Computed values

Calculations on SrYO(BO₃) in Pnma, No. 62 (at 600 K) with r2SCAN yield a κ_L ∥ a (within one 100 nm grain) of 1.5 W/(m·K), a phonon thermal conductivity in the b direction inside one 100 nm grain of 2.2 W/(m·K) and a lattice contribution to the thermal conductivity along c within one grain of size 100 nm of 1.4 W/(m·K).